DFT results

β-Sn (space group I41/amd), +2.4% uniaxial strain along [001], other dimensions held / SCAN / density of states within about 0.2 eV of the Fermi level 0.468 states/eV per atom / mean Fermi velocity 12.71 10⁵ m/s
ZnPt5Si (space group P4/mmm) / SG4 (remark: doubtful) / density of states within about 0.2 eV of the Fermi level 0.644 states/eV per atom
Pb2La4O (space group I4/mmm), using the La4Sn2O cell parameters / vdW-DF (remark: doubtful: the average over energy may be far from the value at the Fermi level itself, and can even change the other way) / density of states within about 0.2 eV of the Fermi level 1.247 states/eV per atom
Sc2Rh4ZnIn (space group R-3m) / rev-vdW-DF2 / density of states within about 0.2 eV of the Fermi level 0.343 states/eV per atom